Simulation summary

| crystal | method | E − E(C2221) [meV/atom] |
|---|---|---|
| high quartz (silicon dioxide) | DFT (PBEsol) | 6.70 |